| Crystal | Space group | Case | Method | Remark | Result | lab value |
|---|---|---|---|---|---|---|
| Ruddlesden–Popper Ru3Sr4O10 | Cmce | neutral O vacancy (V_O), O-rich | r2SCAN meta-GGA | - | energy of formation 3.85 eV | - |
| Ti6CO2 | P-31m | - | r2SCAN meta-GGA | - | shear modulus 80 GPa; Young's modulus (Y) 212 GPa | - |
| Ca4GaNbO8 | P21/c | - | HSE06 hybrid DFT | - | calculated energy band gap 4.97 eV | - |
| BiInS2 | R-3m | - | HSE06 hybrid DFT | - | calculated minimum direct energy gap 0.24 eV; crystallographic density Dx 6.08 g/cm3 | - |
| GaCu2Se2S | Cc | - | r2SCAN meta-GGA | - | volume 20.2 Å³ per atom | - |
| La2Ni15In11 | Cm | - | r2SCAN meta-GGA | - | Fermi velocity (RMS average) 2.20 10⁵ m/s; unscreened plasma frequency along a 2.25 eV; plasma energy along the b direction 2.41 eV; plasma frequency ωp along c 2.05 eV | - |
| SrGaAlSe4 | P4/nbm | - | r2SCAN+rVV10 | - | E_f -1.34 eV per atom | - |
| GaCo3Fe2 | P-3m1 | - | r2SCAN meta-GGA | - | Fermi velocity (RMS average) 8.06 10⁵ m/s; unscreened plasma frequency along a 5.68 eV; plasma energy along the b direction 5.68 eV; plasma frequency ωp along c 4.52 eV | - |
| MoW7Ba8N24 | P1 | - | HSE06 hybrid DFT | - | bandgap calculated with spin–orbit coupling (SOC) 2.19 eV; crystallographic density Dx 6.97 g/cm3; decomposition energy (negative if stable) 59 meV per atom | - |
| RhRu5 | Cm | Mn in dilute solid solution | r2SCAN meta-GGA | - | E_sol(Mn) -0.20 eV; enthalpy of solution of Mn at saturation 0.65 eV; lattice volume change per dissolved manganese atom -0.1 Å³ | - |
| NaAsF6 | Fm-3m | - | HSE06 hybrid DFT | - | calculated minimum direct energy gap 8.15 eV; bandgap calculated with spin–orbit coupling (SOC) 8.14 eV | - |
| WMo | Cmmm | (113) surface | r2SCAN meta-GGA | - | surface formation energy 3.42 J m-2 | - |
| YKP2O7 | P21/m | - | r2SCAN meta-GGA | - | crystallographic density Dx 2.97 g/cm3; decomposition energy (negative if stable) 2 meV per atom; cohesive energy (E_coh) 5.79 eV per atom | - |
| AlGa3N4 | Pm | - | DD-RSH-CAM with spin-orbit coupling | - | calculated energy band gap 4.25 eV | Al0.25Ga0.75N (alloy): optical gap 4.2 eV (film, nanostructure, 10 K, approximate absorption edge, waveguide layer in GaN quantum dot heterostructure, photoluminescence excitation) |
| Cu7Ge | Fm-3m | - | r2SCAN meta-GGA | - | shear modulus 49 GPa; Young's modulus (Y) 133 GPa | - |
| NbTi3Si3 | Pm-3m | - | r2SCAN meta-GGA | - | magnetization M 0.00 μ_B/atom | - |
| NdAsTe | Pnma | (101) surface | r2SCAN+rVV10 | 4f levels left out | ionization energy 4.23 eV | - |
| In2Ag2Se3S | C2 | neutral Ag vacancy (V_Ag), Ag-rich | r2SCAN+rVV10 | - | energy of formation 0.79 eV | - |
| RuMg2Sc2 | I4/mmm | - | r2SCAN meta-GGA | - | shear modulus 38 GPa; Young's modulus (Y) 96 GPa | - |
| Rb2GeSe3 | C2/m | - | r2SCAN+rVV10 | - | crystallographic density Dx 3.96 g/cm3; decomposition energy (negative if stable) -24 meV per atom; cohesive energy (E_coh) 3.33 eV per atom | - |
| InBiSrBaO6 | F-43m | - | B3LYP | - | magnetization M 0.00 μ_B/atom | - |
| AlInGeS | I212121 | - | HSE06 hybrid DFT | - | calculated energy band gap 1.48 eV | - |
| BiScTe3 | Pnma | - | r2SCAN+rVV10 | - | crystallographic density Dx 6.42 g/cm3; decomposition energy (negative if stable) 34 meV per atom; cohesive energy (E_coh) 3.68 eV per atom | - |
| wurtz-stannite MgCu2SiS4 | - | - | the study of doping limits (r2SCAN+rVV10, against HSE06's band edges) | - | CBM energy minus n-type Fermi-level pinning energy 2.05 eV; p-type doping limit above the VBM 0.14 eV; doping limit (lesser of n-type and p-type) 0.14 eV | - |